ScSi2TaO8 in I-4m2 (-1% uniaxial strain along [001]) was studied in optB86b-vdW, where its average electron effective mass equals 1.88 mₑ. V2TaNbO8 in No. 71 ([001] axis strained uniaxially by +0.8%) was studied in DFT (PBE), where its cell parameter a equals 6.023 Å, its b-axis length equals 6.622 Å, its lattice constant c equals 6.787 Å, its crystallographic density D_x equals 6.180 g/cc, its mean NN distance equals 2.000 Å and its shortest V–X distance (X in the first shell) equals 1.989 Å.